Calculations on TlCuSe [P63/mmc] (on the lattice of KCuSe) with HSE06 yield a strong optical absorption onset E_onset at 10 μm⁻¹ of 2.127 eV, a 589 nm reflectivity of 35.38 %, an index of refraction at 589 nm of 3.881, a k (589 nm) of 0.448, an index of refraction at 193 nm of 1.647 and a k (193 nm) of 2.181.
Calculations on KBaHgSb [P-43m] with TASK yield a strong optical absorption onset E_onset at 10 μm⁻¹ of 1.953 eV, a 589 nm reflectivity of 44.09 %, an index of refraction at 589 nm of 4.601, an index of refraction at 193 nm of 1.892 and a k (193 nm) of 1.125.
With HSE06, we obtain for MgC2 [P4_2/mnm] ((001)-plane biaxial strain: -0.8%) a strong optical absorption onset E_onset at 10 μm⁻¹ of 5.849 eV, a 589 nm reflectivity of 11.55 %, an index of refraction at 589 nm of 2.029, a k (589 nm) of 0.000, an index of refraction at 193 nm of 2.972 and a k (193 nm) of 1.165.
With HSE06, we obtain for CaMgGe [P-62m] a strong optical absorption onset E_onset at 10 μm⁻¹ of 1.789 eV, a 589 nm reflectivity of 58.60 %, an index of refraction at 589 nm of 6.088, a k (589 nm) of 2.929, an index of refraction at 193 nm of 1.010 and a k (193 nm) of 1.958.
With LDA, we obtain for Pb2Sn2S3Te [Cm] a strong optical absorption onset E_onset at 10 μm⁻¹ of 0.864 eV, a 589 nm reflectivity of 59.51 %, an index of refraction at 589 nm of 5.282, a k (589 nm) of 3.566, an index of refraction at 193 nm of 1.073 and a k (193 nm) of 1.735.
Calculations on Bi2Te3 [P21/m] with r2SCAN+D4 yield a strong optical absorption onset E_onset at 10 μm⁻¹ of 1.362 eV, a 589 nm reflectivity of 59.03 %, an index of refraction at 589 nm of 6.016, a k (589 nm) of 3.084, an index of refraction at 193 nm of 1.186 and a k (193 nm) of 1.194. Measurements on Bi2Te3 (R-3m) find a refractive index of 9.2.
Calculations on TaVP2O10 [P4mm] (under 4 GPa pressure) with PBEsol yield a strong optical absorption onset E_onset at 10 μm⁻¹ of 2.177 eV, a 589 nm reflectivity of 21.70 %, an index of refraction at 589 nm of 2.670, a k (589 nm) of 0.413, an index of refraction at 193 nm of 1.525 and a k (193 nm) of 1.123.
With LAK, we obtain for Mg2Ti2Ir2InAl [P-4m2] (+1% biaxial strain in the (001) plane, other dimensions held) a strong optical absorption onset E_onset at 10 μm⁻¹ of 1.569 eV, a 589 nm reflectivity of 57.46 %, an index of refraction at 589 nm of 5.699, a k (589 nm) of 2.952, an index of refraction at 193 nm of 1.491 and a k (193 nm) of 2.231.
Calculations on CsClF6 [R-3] with mBJ yield a strong optical absorption onset E_onset at 10 μm⁻¹ of 3.888 eV, a 589 nm reflectivity of 7.354 %, an index of refraction at 589 nm of 1.744, a k (589 nm) of 0.000, an index of refraction at 193 nm of 1.644 and a k (193 nm) of 0.000.
Calculations on MoO3-II [P2_1/m] ([100], [010] shear strain component = +4.5%) with r²SCAN yield a strong optical absorption onset E_onset at 10 μm⁻¹ of 3.349 eV, a 589 nm reflectivity of 20.56 %, an index of refraction at 589 nm of 2.659, a k (589 nm) of 0.000, an index of refraction at 193 nm of 1.613 and a k (193 nm) of 1.303. In the lab, unstrained MoO3 (Pnma) shows a refractive index of 2.3.
With HSE06, we obtain for La6IrO12 [R-3] ((0001)-plane biaxial strain: +3%) a strong optical absorption onset E_onset at 10 μm⁻¹ of 2.719 eV, a 589 nm reflectivity of 16.64 %, an index of refraction at 589 nm of 2.378, a k (589 nm) of 0.000, an index of refraction at 193 nm of 2.542 and a k (193 nm) of 0.640.
Calculations on K4NaLiB2P4 [Cm] with DD-RSH-CAM yield a strong optical absorption onset E_onset at 10 μm⁻¹ of 3.612 eV, a 589 nm reflectivity of 14.72 %, an index of refraction at 589 nm of 2.245, a k (589 nm) of 0.000, an index of refraction at 193 nm of 1.823 and a k (193 nm) of 1.013.
Calculations on Ag3P11 [Cm] ((100) plane strained biaxially by +2%, remaining dimensions unchanged) with HSE06 yield a strong optical absorption onset E_onset at 10 μm⁻¹ of 2.410 eV, a 589 nm reflectivity of 33.44 %, an index of refraction at 589 nm of 3.739, a k (589 nm) of 0.109, an index of refraction at 193 nm of 1.944 and a k (193 nm) of 2.214.
Calculations on RuO4 [C2/c] (-0.75% axial strain in the [100] direction) with rev-vdW-DF2 yield a strong optical absorption onset E_onset at 10 μm⁻¹ of 2.539 eV, a 589 nm reflectivity of 26.29 %, an index of refraction at 589 nm of 3.105, a k (589 nm) of 0.000, an index of refraction at 193 nm of 1.749 and a k (193 nm) of 0.806.
Calculations on Cd3S2Se [P63mc] (at 2 GPa) with B3PW91 yield a strong optical absorption onset E_onset at 10 μm⁻¹ of 3.719 eV, a 589 nm reflectivity of 17.64 %, an index of refraction at 589 nm of 2.448, a k (589 nm) of 0.004, an index of refraction at 193 nm of 2.397 and a k (193 nm) of 1.304.
Calculations on Rb3CoH6 [Fm-3m] ((111) plane strained biaxially by +2.4%, remaining dimensions unchanged) with TASK yield a strong optical absorption onset E_onset at 10 μm⁻¹ of 5.257 eV, a 589 nm reflectivity of 7.011 %, an index of refraction at 589 nm of 1.720, a k (589 nm) of 0.000, an index of refraction at 193 nm of 0.797 and a k (193 nm) of 1.544.